Within DFT (LDA), a neutral F interstitial (F_i) in PtNaRbF6 in P312 (calculated in a cell of 27 atoms) is found to have a total spin magnetic moment of the cell of 0.996 μB and a maximum local spin moment of 0.288 μB. N at the O position (N_O) (site 2 of 4) in monazite LaPO4 (1 out of 16) was studied in PBEsol+D3, where its total spin magnetic moment of the cell equals 1 μB and its maximum local spin moment equals 0.770 μB. Within DFT (r2SCAN), Ti at the vanadium position (Ti_V) in V2Zn3O8 in Cmce (1 out of 4) (remark: doubtful: the moment doesn't fit the electron count, so bands are partly filled on this k-mesh) is found to have a total spin magnetic moment of the cell of 0.891 μB and a maximum local spin moment of 0.114 μB. Cu at the Ti position (Cu_Ti) in ilmenite-type TiMgO3 (Cu doping level: 12.5%) was studied in DFT-PBEsol, where its total spin magnetic moment of the cell equals 1 μB and its maximum local spin moment equals 0.433 μB. Within DFT (r2SCAN), a neutral vacant Cd site (Va_Cd) in hexagonal CdCsBr3 (calculated in a cell of 30 atoms) is found to have a total spin magnetic moment of the cell of 1.997 μB and a maximum local spin moment of 0.164 μB. Within DFT-PBEsol, a neutral vacant P site (Va_P) (next to 3 Al and 1 Ga) in Al3Ga2InP6 in P3m1 (calculated in a cell of 48 atoms) (remark: doubtful: the moment doesn't fit the electron count, so bands are partly filled on this k-mesh) is found to have a total spin magnetic moment of the cell of 0.778 μB and a maximum local spin moment of 0.061 μB. Within DFT (r2SCAN), Au at the Mg position (Au_Mg) in MgRb3H5 in I4/mcm (1 out of 4) is found to have a total spin magnetic moment of the cell of 1 μB and a maximum local spin moment of 0.113 μB. Within r2SCAN-L, As at the O position (As_O) (next to 4 Ca) in pyrochlore Ta2Ca2O7 (1 out of 28) is found to have a total spin magnetic moment of the cell of 1 μB and a maximum local spin moment of 0.359 μB.